First-principles data

[optB88-vdW//rev-vdW-DF2] surface reaction Hf(NH3)I4(ads) → Hf(NH2)(HI)I3(ads) on HfN(100) with Hf/N termination (remark: the same calculation in rev-vdW-DF2 missed its lab check): Ea from the adsorbed reactant = 1.57 eV
[RPBE//rev-vdW-DF2] Al(CH3CH(CH2)CH3)F2* → AlF2* + CH3CH(CH2)CH3* on the Al-terminated NiAl(100) surface: Ea from the adsorbed reactant = 0.87 eV, energy of the activated complex relative to the reactant in the gas phase = -0.87 eV
[RPBE//rev-vdW-DF2] reaction Hf(MeCp)(CH3)* → Hf(MeCp)* + CH3* on Si-terminated HfSi(210) (axes b < c < a): Ea from the adsorbed reactant = 1.38 eV
[r2SCAN+rVV10//rev-vdW-DF2] elementary step Al(C2H5)I* → Al(C2H5)* + I* on the Al/Cu-terminated θ-CuAl2(101) surface (remark: the same calculation in rev-vdW-DF2 missed its lab check): Ea from the adsorbed reactant = 0.20 eV
[r2SCAN+rVV10//rev-vdW-DF2] reaction Co(tmeda)Cl2* → Co(CH3N(CH2)CH2CH2N(CH3)CH3)Cl2* + H* on Co/Si-terminated CoSi2(110), tmeda: tetramethylethylenediamine (remark: the same calculation in rev-vdW-DF2 missed its lab check): Ea from the adsorbed reactant = 1.20 eV, energy of the activated complex relative to the reactant in the gas phase = -0.68 eV
[RPBE//rev-vdW-DF2] dissociation of adsorbed SiHC(CH3)(NCH3)2 into adsorbed SiC(CH3)(NCH3)2 and H on Ni(111) (remark: the saddle is mainly another motion than the bond's breaking; further bonds break past the saddle): Ea from the adsorbed reactant = 0.11 eV
[RPBE//rev-vdW-DF2] reaction Mo(N(CH3)2)4* → Mo(N(CH3)2)3* + N(CH3)2* on Mo(321) precovered with 10.8 H per nm², 1.67 nm² cell (remark: the reactant is unbound in this method, so this means little): Ea from the adsorbed reactant = 0.35 eV
[rev-vdW-DF2] SiH2I2(ads) → SiHI2(ads) + H(ads) on Si-terminated tetragonal WSi2(112), N(CH3)2-precovered at 4.0 nm⁻², 1.24 nm² cell (remark: this method missed its lab check on clean surfaces' barriers; the barrier may be too low, as DFT didn't follow the whole path): Ea from the adsorbed reactant = 0.72 eV, reverse activation energy relative to the separately adsorbed products = 1.13 eV, energy of the activated complex relative to the reactant in the gas phase = 0.35 eV
[rev-vdW-DF2] the reaction Al(N(CH3)2)2Cl* → Al(N(CH3)2)2* + Cl* on Al-terminated Ni2Al3(10-11) (remark: this method missed its lab check): Ea from the adsorbed reactant = 1.02 eV, energy of the activated complex relative to the reactant in the gas phase = -2.36 eV
[rev-vdW-DF2] surface reaction SiHOC(CH3)(CHC(CH3)(O))_ads → acac_ads + SiH_ads on Rh(100), acac: acetylacetonate (remark: this method missed its lab check; the barrier may be too low, as DFT didn't follow the whole path): Ea from the adsorbed reactant = 0.34 eV
[r2SCAN+rVV10//rev-vdW-DF2] reaction Ir(hfac)(CO)2* → Ir(CF3C(O)CC(CF3)O)(CO)2* + H* on Ir(111) precovered with 1.2 hfac per nm², 1.61 nm² cell, hfac: hexafluoroacetylacetonate (remark: the same calculation in rev-vdW-DF2 missed its lab check on clean surfaces' barriers): Ea from the adsorbed reactant = 0.74 eV, energy of the activated complex relative to the reactant in the gas phase = -2.77 eV, difference in gas-referenced transition-state energy between the covered and clean surfaces (covered − clean) = -0.21 eV
[r2SCAN+rVV10//rev-vdW-DF2] the reaction CH3CH2OH* → CH3CH2O* + H* on Ru(0001) precovered with 1.3 hfac per nm², 1.59 nm² cell, hfac: hexafluoroacetylacetonate (remark: the same calculation in rev-vdW-DF2 missed its lab check on clean surfaces' barriers; the barrier may be too high, as the path starts above the reactants' lowest state): Ea from the adsorbed reactant = 1.24 eV, reverse activation energy relative to the separately adsorbed products = 1.75 eV
[r2SCAN+rVV10//rev-vdW-DF2] CH3N(C)CH(O)CHN(C)CH3(a) → CH3N(C)CHCHO(a) + CH3NC(a) on the cobalt (0001) surface (remark: the same calculation in rev-vdW-DF2 missed its lab check): Ea from the adsorbed reactant = 0.15 eV
[optB88-vdW//rev-vdW-DF2] Rh(CH2CHCH2)(CO)2* ⟶ Rh(CO)2* + CH2CHCH2* on Al/Rh-terminated RhAl(110) with a C2H5 areal density of 4.0 per nm², 1.01 nm² cell (remark: the same calculation in rev-vdW-DF2 missed its lab check on clean surfaces' barriers; the layer rearranges into a higher form than its reference, and a lower one may exist; DFT didn't follow the whole path): Ea from the adsorbed reactant = 1.31 eV
[r2SCAN+rVV10//rev-vdW-DF2] the reaction Co(iPr-dad)2* → Co(CH3CH(CH3)NCHCNCH(CH3)CH3)(iPr-dad)* + H* on Co/Si-terminated CoSi(100) precovered with 2.6 CH3 per nm², 1.56 nm² cell, iPr-dad: 1,4-diisopropyl-1,4-diazabutadiene (remark: the same calculation in rev-vdW-DF2 missed its lab check on clean surfaces' barriers; the energy of spin polarization is rev-vdW-DF2's; the program warned about an electronic state; the slab's lower magnetic state isn't used): Ea from the adsorbed reactant = 0.85 eV
[r2SCAN+rVV10//rev-vdW-DF2] reaction NiCp2* → Ni(Cp)* + (Cp)* on Ni/Si-terminated NiSi(111) precovered with 2.6 N(CH3)2 per nm², 1.54 nm² cell (remark: the same calculation in rev-vdW-DF2 missed its lab check on clean surfaces' barriers; only an estimate, as no saddle converged): Ea from the adsorbed reactant = 1.16 eV